DFT results

Y2PbSnO6 (R-3, rhombohedral) by GGA-PBEsol -> ρ 6.523 g/cm³, mean NN distance 2.156 Å, cell parameter a 5.939 Å, c-axis length 14.99 Å, average of the 6 shortest interatomic distances from the Y site 2.295 Å
Au3In (P-3m1, trigonal) by GGA-PBEsol -> ρ 15.84 g/cm³, mean NN distance 2.821 Å, cell parameter a 3.133 Å, c-axis length 8.702 Å, average of the 12 shortest interatomic distances from the Au site 2.978 Å
L12 Cu3Al (Pm-3m) by r²SCAN -> ρ 7.470 g/cm³, mean NN distance 2.576 Å, cell parameter a 3.644 Å, minimum distance from Cu to any other atom 2.576 Å
Li2Cu2MoS4 (I-42m) by GGA-PBE -> ρ 3.606 g/cm³, mean NN distance 2.354 Å, cell parameter a 5.688 Å, c-axis length 10.40 Å, average of the 4 shortest interatomic distances from the Mo site 2.325 Å
BaSrHfNbO6 (P4_2/mmc, tetragonal) by GGA-PBE -> ρ 6.996 g/cm³, mean NN distance 2.218 Å, cell parameter a 5.837 Å, c-axis length 8.254 Å
OsSi (P6_3/mmc, hexagonal), initialized in the NiAs-type phase by GGA-PBEsol -> ρ 12.54 g/cm³, mean NN distance 2.438 Å, cell parameter a 3.378 Å, c-axis length 5.852 Å, minimum distance from Os to any other atom 2.438 Å [expt.: OsSi (FeSi type, P213): density = 13.71 g/cm³]
MoN (C2/m, monoclinic) by r2SCAN+D3(BJ) -> ρ 7.940 g/cm³, mean NN distance 2.077 Å, cell parameter a 4.024 Å, b-axis lattice constant 4.024 Å, c-axis length 6.017 Å, angle β between the conventional lattice vectors a and c 109.3 degrees [expt.: MoN (hexagonal): density = 9.2 g/cm³ (298 K)]
IrCoNiSi6 (P3m1, trigonal) by GGA-PBEsol -> ρ 6.503 g/cm³, mean NN distance 2.316 Å, cell parameter a 3.855 Å, c-axis length 9.489 Å, average of the 8 shortest interatomic distances from the Ir site 2.433 Å